DFT results

1. ordered Cd<sub>0.2</sub>Hg<sub>0.8</sub>Se [Imm2]: DFT-LDA (remark: doubtful: it includes the strain energy of another functional's geometry) formation energy -0.23 eV per atom